DFT results

Ba2TiSnO6 in P4/mmm, -2% biaxial strain in the (110) plane; PET-MAD-S 1.6 (machine-learned potential); E(ε) − E(0) 12.38 meV per atom; half-trace of the in-plane stress tensor (compression negative) -7.631 GPa
GaAlNP in Pmm2, -0.5% biaxial strain in the (010) plane; MACE-MPA-0 (machine-learned potential); E(ε) − E(0) 0.431 meV per atom; half-trace of the in-plane stress tensor (compression negative) -0.895 GPa